First-principles data

compound & space group & system & experiment & theory & result \\
\hline
GaAlO$_3$ & R3c, rhombohedral & Cd atom occupying a Ga lattice site (CdGa), 1/8 substitution & - & GGA-PBE & a-axis lattice constant 4.977 angstrom; length of lattice vector c 13.41 angstrom; average of the 6 shortest interatomic distances from the doping site 2.232 angstrom; change in cell volume per atom 2.180 % \\
AgCdSb & F$\bar{4}$3m, cubic & - & - & GGA-PBEsol & a-axis lattice constant 6.552 angstrom; crystal density 8.079 g/cm³; mean NN distance 2.837 angstrom; closest atom–atom distance 2.837 angstrom \\
4H-silicon carbide & - & - & a = 3.074, c = 10.061 Å (4H) & GGA-PBEsol & a-axis lattice constant 3.080 angstrom; length of lattice vector c 10.08 angstrom \\
baddeleyite-type hafnium oxide & - & Cu atom occupying a Hf lattice site (CuHf), 1/8 substitution & - & GGA-PBE & a-axis lattice constant 5.154 angstrom; lattice constant b 5.164 angstrom; length of lattice vector c 5.353 angstrom; average of the 7 shortest interatomic distances from the doping site 2.168 angstrom; change in cell volume per atom -0.845 % \\
ordered Ge$_{1.5}$Si$_{1.5}$N$_4$ & Pm, monoclinic & Se atom occupying a N lattice site (SeN) (site 6 of 8), 1/16 substitution & - & GGA-PBE & a-axis lattice constant 8.088 angstrom; lattice constant b 3.024 angstrom; length of lattice vector c 7.792 angstrom; average of the 3 shortest interatomic distances from the doping site 2.431 angstrom \\
orthorhombic platinum silicide & Pnma, orthorhombic & Al atom occupying a Si lattice site (AlSi), 25% Al substitution & - & GGA-PBEsol & a-axis lattice constant 5.538 angstrom; lattice constant b 3.610 angstrom; length of lattice vector c 5.990 angstrom; average of the 8 shortest interatomic distances from the doping site 2.618 angstrom; change in cell volume per atom 0.515 % \\
SnSi$_5$ & Imm2, orthorhombic & - & - & r²SCAN & a-axis lattice constant 3.968 angstrom; lattice constant b 11.91 angstrom; length of lattice vector c 5.635 angstrom \\
Li$_{15}$ZnSi$_8$ & R3m, rhombohedral & - & - & GGA-PBEsol & a-axis lattice constant 8.600 angstrom; length of lattice vector c 18.01 angstrom \\